crystal & system & functional & computed largest energy gap near the Fermi level [eV] & computed energy separation between the highest filled and lowest empty states [eV] \\
\hline
In$_{3}$BiTe$_{6}$ & sheet & HISS & 0.694 & 0.694 \\